Simulation summary

With r2SCAN meta-GGA, we obtain for rhombohedral Cs2KAl3F12 (#166) an electron eff. mass (ab plane) of 0.48 m_e and an electron effective mass along the c axis of 0.54 m_e.

Calculations on tetragonal HfZr2TaN (#123) with r2SCAN meta-GGA yield a Hf 5d partial density of states at the Fermi level per eV per Hf atom of 0.43, a Zr 4d partial density of states at the Fermi level per eV per Zr atom of 0.45, a Ta 5d partial density of states at the Fermi level per eV per Ta atom of 0.92 and a N 2p partial density of states at the Fermi level per eV per N atom of 0.029.

Calculations on hexagonal TaIrGa (#187) with r2SCAN meta-GGA yield a Ta 5d partial density of states at the Fermi level per eV per Ta atom of 0.55, an Ir 5d partial density of states at the Fermi level per eV per Ir atom of 0.27, a Ga 4s partial density of states at the Fermi level per eV per Ga atom of 0.015 and a Ga 4p partial density of states at the Fermi level per eV per Ga atom of 0.16.

Calculations on triclinic TlNiF6 (#2) with HSE06 hybrid DFT yield a magnitude of the largest Ni magnetic moment within atomic spheres of 0.87 Bohr magnetons.